Task: estimate the transition-state theory on rev-vdW-DF2//r2SCAN+rVV10 result for the reaction MoCl5 → MoCl4* + Cl* on bare amorphous HfO2 surface (1.19 nm² periodic slab, gas held at 10 Pa) (remark: this method missed its lab check on sticking probabilities; an upper limit; no saddle was found; one patch of a glass that a learned potential made).
Answer: log10 of the site-normalized net reaction rate in s⁻¹ at 150 °C, with competing channels neglected 4.2, log10 of the site-normalized net reaction rate in s⁻¹ at 250 °C, with competing channels neglected 4.1, log10 of the site-normalized net reaction rate in s⁻¹ at 350 °C, with competing channels neglected 4.1 and log10 of the site-normalized net reaction rate in s⁻¹ at 450 °C, with competing channels neglected 4.1

Task: estimate the transition-state theory on rev-vdW-DF2//r2SCAN+rVV10 result for the reaction Mo(CO)6 → Mo(CO)5* + CO* at a full inhibitor layer of pyridine (bound by pyridine → C5H4N* + ½ H2; 4.7 per nm²), less one molecule per cell, on bare W(110) slab (1.48 nm² periodic slab, gas held at 10 Pa) (remark: not checked against measurements; from a constrained structure, not a true saddle; other bonds change too; the inhibitors move aside, over an unknown barrier; the top may be a constrained point on the way into the layer; with estimated vibrations).
Answer: log10 of the site-normalized net reaction rate in s⁻¹ at 150 °C, with competing channels neglected -1.8, log10 of the site-normalized net reaction rate in s⁻¹ at 250 °C, with competing channels neglected -1.9 and log10 of the site-normalized net reaction rate in s⁻¹ at 350 °C, with competing channels neglected -2.0

Q: What does transition-state theory on r2SCAN+rVV10 give for the reaction [C4H9S]* + HfCpCl3 → Cl* + [C4H9S]Hf(C5H5)Cl2 (HfCpCl3 = trichloro(cyclopentadienyl)hafnium) at a full inhibitor layer of butanethiol (bound by BuSH → C4H9S* + ½ H2; 5.7 per nm²), less one molecule per cell, on bare Ru(0001) slab (1.57 nm² periodic slab, gas held at 10 Pa) (remark: not checked against measurements; from a constrained structure, not a true saddle; with estimated vibrations)?
A: The log10 of the site-normalized net reaction rate in s⁻¹ at 150 °C, with competing channels neglected is -12.4, the log10 of the site-normalized net reaction rate in s⁻¹ at 250 °C, with competing channels neglected is -10.4 and the log10 of the site-normalized net reaction rate in s⁻¹ at 350 °C, with competing channels neglected is -9.0.

Q: What does transition-state theory on optB88-vdW//r2SCAN+rVV10 give for the reaction Hf(NEtMe)4 → Hf(NEtMe)3* + NEtMe* (opening one of the surface's Si-Si bonds; Hf(NEtMe)4 = tetrakis(ethylmethylamido)hafnium) on Si(100)-(2×1) with H-Si-Si-H surface dimers (one H per dimer atom) (1.18 nm² periodic slab, gas held at 10 Pa) (remark: r2SCAN+rVV10 missed its lab check on sticking probabilities; crowded by its periodic images; the product can fall back, so it assumes a further step that takes 1 s; with estimated vibrations)?
A: The log10 of the site-normalized net reaction rate in s⁻¹ at 150 °C, with competing channels neglected is -10.4, the log10 of the site-normalized net reaction rate in s⁻¹ at 250 °C, with competing channels neglected is -11.5, the log10 of the site-normalized net reaction rate in s⁻¹ at 350 °C, with competing channels neglected is -12.2 and the log10 of the site-normalized net reaction rate in s⁻¹ at 450 °C, with competing channels neglected is -12.7.

Task: estimate the transition-state theory on HSE06-D3(BJ)//r2SCAN+rVV10 result for the reaction [C2H5O]* + Ru(EtCp)2 → EtCp* + [C2H5O]Ru(EtCp) (Ru(EtCp)2 = bis(ethylcyclopentadienyl)ruthenium) at a full inhibitor layer of ethanol (bound by EtOH + OH* → C2H5O* + H2O; 5.6 per nm²) on Cu2O(100) with 5.6 bridging OH per nm² (a model of copper's native oxide) (1.43 nm² cell, gas at 10 Pa) (remark: not checked against measurements; from a constrained structure, not a true saddle; the final products' energy is unknown; with estimated vibrations).
Answer: log10 of the site-normalized net reaction rate in s⁻¹ at 150 °C, with competing channels neglected -66.9, log10 of the site-normalized net reaction rate in s⁻¹ at 250 °C, with competing channels neglected -54.2 and log10 of the site-normalized net reaction rate in s⁻¹ at 350 °C, with competing channels neglected -45.6

Q: What does transition-state theory on ωB97M-V//r2SCAN+rVV10 give for the reaction Ru(CO)3(tmm·H)* + H2 → Ru(CO)2(tmm·H)(H2)* + CO on hydroxylated monoclinic ZrO2(-111), with 4.5 bridging OH per nm², carrying the product of O-H* + Ru(tmm)(CO)3 → O-Ru(CO)3(tmm·H)* (1.33 nm² periodic slab, gas held at 10 Pa) (remark: not checked against measurements; a lower path may exist; the ligand could probably leave far faster unaided)?
A: The log10 of the site-normalized net reaction rate in s⁻¹ at 150 °C, with competing channels neglected is -4.7, the log10 of the site-normalized net reaction rate in s⁻¹ at 250 °C, with competing channels neglected is -2.8, the log10 of the site-normalized net reaction rate in s⁻¹ at 350 °C, with competing channels neglected is -1.5 and the log10 of the site-normalized net reaction rate in s⁻¹ at 450 °C, with competing channels neglected is -0.5.

Task: estimate the transition-state theory on r2SCAN+rVV10 result for the reaction O-H* + Hf(NMe2)4 → O-Hf(NMe2)3* + HNMe2 (Hf(NMe2)4 = tetrakis(dimethylamido)hafnium) at a full inhibitor layer of aniline (bound by aniline + OH* → C6H6N* + H2O; 2.7 per nm²) on amorphous TiO2 surface with an OH density of 4.1 nm⁻² (1.46 nm² periodic slab, gas held at 10 Pa) (remark: not checked against measurements; a surface atom is drawn up, over an unknown barrier; one patch of a glass that a learned potential made; with estimated vibrations).
Answer: log10 of the site-normalized net reaction rate in s⁻¹ at 150 °C, with competing channels neglected -1.2, log10 of the site-normalized net reaction rate in s⁻¹ at 250 °C, with competing channels neglected 2.4 and log10 of the site-normalized net reaction rate in s⁻¹ at 350 °C, with competing channels neglected 2.9

Q: What does transition-state theory on HSE06-D3(BJ)//r2SCAN+rVV10 give for the reaction O-H* + MoCl5 → O-MoCl4* + HCl at a full inhibitor layer of benzotriazole (bound by benzotriazole + OH* → C6H4N3* + H2O; 2.1 per nm²), less one molecule per cell, on amorphous SiO2 surface with an OH density of 4.1 nm⁻² (1.45 nm² periodic slab, gas held at 10 Pa) (remark: not checked against measurements; one patch of a glass that a learned potential made; the reference layer relaxed to a lower form; the slab has a lower form; with estimated vibrations)?
A: The log10 of the site-normalized net reaction rate in s⁻¹ at 250 °C, with competing channels neglected is 1.1, the log10 of the site-normalized net reaction rate in s⁻¹ at 400 °C, with competing channels neglected is 0.6 and the log10 of the site-normalized net reaction rate in s⁻¹ at 550 °C, with competing channels neglected is 0.4.

Task: estimate the transition-state theory on optB88-vdW//r2SCAN+rVV10 result for the reaction [C4H9O3P]H* + Mo(NtBu)2(NMe2)2 → [C4H9O3P]Mo(NtBu)2(NMe2)* + HNMe2 (Mo(NtBu)2(NMe2)2 = bis(tert-butylimido)bis(dimethylamido)molybdenum) at a full inhibitor layer of butylphosphonic acid (bound by BuPO3H2 → PC4H10O3* + ½ H2; 5.6 per nm²), less one molecule per cell, on pristine (100) surface of TiN (1.78 nm² periodic slab, gas held at 10 Pa) (remark: not checked against measurements; from a constrained structure, not a true saddle; the final products' energy is unknown; with estimated vibrations).
Answer: log10 of the site-normalized net reaction rate in s⁻¹ at 150 °C, with competing channels neglected -49.5, log10 of the site-normalized net reaction rate in s⁻¹ at 250 °C, with competing channels neglected -41.5 and log10 of the site-normalized net reaction rate in s⁻¹ at 350 °C, with competing channels neglected -36.0

Q: What does transition-state theory on optB88-vdW//r2SCAN+rVV10 give for the reaction Mo(C6H6)2 → Mo(C6H6)* + C6H6 at a full inhibitor layer of bis(dimethylamino)dimethylsilane (bound by SiMe2(NMe2)2 + H* → SiC4H12N* + C2H7N; 1.8 per nm²) on amorphous Al2O3 surface with an OH density of 7.2 nm⁻² (1.11 nm² periodic slab, gas held at 10 Pa) (remark: not checked against measurements; a structure isn't fully relaxed; from a constrained structure, not a true saddle; one patch of a glass that a learned potential made; the slab has a lower form; with estimated vibrations)?
A: The log10 of the site-normalized net reaction rate in s⁻¹ at 150 °C, with competing channels neglected is -20.2, the log10 of the site-normalized net reaction rate in s⁻¹ at 250 °C, with competing channels neglected is -15.7 and the log10 of the site-normalized net reaction rate in s⁻¹ at 350 °C, with competing channels neglected is -12.6.

Task: estimate the transition-state theory on optB88-vdW//r2SCAN+rVV10 result for the reaction 2 CH3SO3* → C2H6SO3* + SO3* at a full inhibitor layer of methanesulfonic acid (bound by MeSO3H → CH3SO3* + ½ H2; 5.4 per nm²) on bare Cu(111) slab (cell footprint 1.48 nm²) (remark: r2SCAN+rVV10 missed its lab check on layers' densities and losses; faster ways of decomposing weren't searched; other bonds change too; the product can fall back, so it assumes a further step that takes 1 s; the products may lie far above their lowest places; with estimated vibrations).
Answer: log10 of the site-normalized net reaction rate in s⁻¹ at 150 °C, with competing channels neglected -10.2, log10 of the site-normalized net reaction rate in s⁻¹ at 250 °C, with competing channels neglected -8.3, log10 of the site-normalized net reaction rate in s⁻¹ at 350 °C, with competing channels neglected -6.9 and log10 of the site-normalized net reaction rate in s⁻¹ at 450 °C, with competing channels neglected -6.0

Q: What does transition-state theory on rev-vdW-DF2//r2SCAN+rVV10 give for the reaction MoO2Cl2 → MoOCl* + O* + Cl* (in which further bonds part too) on bare C54-TiSi2(001) (1.57 nm² cell, gas at 10 Pa) (remark: this method missed its lab check on sticking probabilities; a lower path may exist; other bonds change too; the slab has a lower form; with estimated vibrations)?
A: The log10 of the site-normalized net reaction rate in s⁻¹ at 150 °C, with competing channels neglected is 4.3, the log10 of the site-normalized net reaction rate in s⁻¹ at 250 °C, with competing channels neglected is 4.2, the log10 of the site-normalized net reaction rate in s⁻¹ at 350 °C, with competing channels neglected is 4.1 and the log10 of the site-normalized net reaction rate in s⁻¹ at 450 °C, with competing channels neglected is 3.9.

Q: What does transition-state theory on optB88-vdW//r2SCAN+rVV10 give for the reaction Ru(EtCp)2 → C14H17Ru* + H* (by C-H scission; Ru(EtCp)2 = bis(ethylcyclopentadienyl)ruthenium) at a full inhibitor layer of (dimethylamino)trimethylsilane (bound by SiMe3(NMe2) → SiC5H14N* + ½ H2; 2.0 per nm²), less one molecule per cell, on bare Co(0001) slab (1.47 nm² periodic slab, gas held at 10 Pa) (remark: not checked against measurements; assumes that the H is carried off; the top may be a constrained point on the way into the layer; with estimated vibrations)?
A: The log10 of the site-normalized net reaction rate in s⁻¹ at 150 °C, with competing channels neglected is -0.5, the log10 of the site-normalized net reaction rate in s⁻¹ at 250 °C, with competing channels neglected is 1.2 and the log10 of the site-normalized net reaction rate in s⁻¹ at 350 °C, with competing channels neglected is 0.9.

Task: estimate the transition-state theory on ωB97M-V//r2SCAN+rVV10 result for the reaction [C2H3O2]* + Mo(MeCp)(CO)2(NO) → [C2H3O2]Mo(MeCp)(CO)(NO)* + CO (Mo(MeCp)(CO)2(NO) = dicarbonyl(methylcyclopentadienyl)(nitrosyl)molybdenum) at a full inhibitor layer of acetic acid (bound by AcOH + NH2* → C2H3O2* + NH3; 4.3 per nm²) on amorphous Si3N4 with 4.3 NH2 and 4.3 NH per nm² (1.16 nm² cell, gas at 10 Pa) (remark: not checked against measurements; an unconfirmed saddle; its edge-sharing tetrahedra may be unusually reactive; one patch of a glass that a learned potential made; the slab has a lower form; with estimated vibrations).
Answer: log10 of the site-normalized net reaction rate in s⁻¹ at 150 °C, with competing channels neglected -14.4, log10 of the site-normalized net reaction rate in s⁻¹ at 250 °C, with competing channels neglected -12.0 and log10 of the site-normalized net reaction rate in s⁻¹ at 350 °C, with competing channels neglected -10.3

Task: estimate the transition-state theory on r2SCAN+rVV10 result for the reaction pyridine → C5H4N* + H* (by C-H scission) on bare Pt(111) slab (1.07 nm² periodic slab, gas held at 10 Pa) (remark: this method missed its lab check on sticking probabilities; assumes that the H is carried off; its electronic state is in doubt).
Answer: log10 of the site-normalized net reaction rate in s⁻¹ at 150 °C, with competing channels neglected 2.8, log10 of the site-normalized net reaction rate in s⁻¹ at 250 °C, with competing channels neglected 4.3, log10 of the site-normalized net reaction rate in s⁻¹ at 350 °C, with competing channels neglected 4.4 and log10 of the site-normalized net reaction rate in s⁻¹ at 450 °C, with competing channels neglected 4.3

Q: What does transition-state theory on optB88-vdW//r2SCAN+rVV10 give for the reaction MoO2Cl2 → MoOCl2* + O* at a full inhibitor layer of pyrrole (bound by pyrrole → C4H4N* + ½ H2; 4.6 per nm²) on bare Mo(110) slab (1.54 nm² periodic slab, gas held at 10 Pa) (remark: not checked against measurements; from a constrained structure, not a true saddle; includes a rearrangement of the surface; the adsorbed precursor is ionized, so this holds only at about one per cell; the inhibitors move aside, over an unknown barrier; the product can fall back, so it assumes a further step that takes 1 s; the top may be a constrained point on the way into the layer; with estimated vibrations)?
A: The log10 of the site-normalized net reaction rate in s⁻¹ at 250 °C, with competing channels neglected is 1.4, the log10 of the site-normalized net reaction rate in s⁻¹ at 400 °C, with competing channels neglected is -2.0 and the log10 of the site-normalized net reaction rate in s⁻¹ at 550 °C, with competing channels neglected is -4.2.